formula  symmetry  case  experiment  functional  remark  result
Pd5Si  P-62m  -  -  PET-OMat-S (machine-learned potential)  -  lowest optical phonon at the zone centre (negative if imaginary) 70.57 cm⁻¹
Co3Ge2S2  No. 166  +2.25% [0001]/[1-100] shear strain  -  DFT (PBEsol)  -  density of states within about 0.2 eV of the Fermi level 0.633 states/eV per atom; spin polarisation near the Fermi level 13.32 %; largest spin moment on one atom 0.149 μB; energy relative to the unstrained cell 1.613 meV/atom; shear stress 1.717 GPa
Sc4IrCoNi2  R-3m  -  -  DFT (PBEsol)  -  volume 15.3 Å³ per atom
Ni8Ru  No. 139  -  -  DFT (PBEsol)  -  calculated band gap 0.00 eV
GeHfTi  No. 189  -  -  OFR2  doubtful: it includes the strain energy of another functional's geometry  formation energy -0.73 eV per atom
Cd3MgPd18Ta2  No. 107  -  -  HSE12s  -  calculated band gap 0.00 eV
Ge2MoSi4Ta2  No. 5  under 6 GPa pressure  -  r2SCAN meta-GGA  -  lattice constant a 4.719 Å; lattice constant b 8.263 Å; lattice constant c 6.549 Å; density 9.305 g/cm³; mean distance to the nearest neighbour 2.543 Å; shortest distance from Mo to its first shell of neighbours 2.544 Å
Na3O4Sb  No. 218  -  -  r2SCAN meta-GGA  -  electron effective mass 0.43 electron masses
Ba2AlTaO6  Fm-3m  -  -  mBJ  -  electron effective mass 1.07 electron masses
La3SnN2  I4/mmm  -  -  M06-SX  -  density of states within about 0.2 eV of the Fermi level 0.300 states/eV per atom
CoMnNiPt  No. 47  -  -  DFT (PBEsol)  -  volume 11.9 Å³ per atom
ZnTa2O6  C2  +1.2% biaxial strain in the (001) plane  unstrained ZnTa2O6 (Pbcn): band gap = 4.36 eV  HSE06 hybrid DFT  -  calculated smallest direct gap 5.614 eV
CuSi2V2  No. 127  -  -  HLE17  -  reflectance at 589 nm 45.99 %; refractive index at 589 nm 2.777; extinction coefficient at 589 nm 2.510; refractive index at 193 nm 1.958; extinction coefficient at 193 nm 2.680
SrAuO2  C2/m  -  -  r2SCAN meta-GGA  -  volume 15.9 Å³ per atom
MnIrPt6  I4/mmm  -1.2% biaxial strain in the (001) plane  -  r2SCAN meta-GGA  -  magnetic moment 0.00 μB per atom
LiSbSe4Zn2  No. 121  -  -  DFT (PBEsol)  -  volume 25.2 Å³ per atom